Computed values

crystal; space group; case; theory; remark; result
UAs; Fm-3m; (001) surface, 11.4 Å film; rVV10; doubtful: it includes the strain energy of another functional's geometry; surface energy 1.00 J/m²
Cs₂MoOBr₅; I4mm, tetragonal; (1 0 0) face, 15.0 Å film; LDA; -; magnetic moment per atom 0.11 μB per atom